When Ti4Co2AgIn4 (No. 10) is calculated with r2SCAN, the bulk modulus is 106 GPa.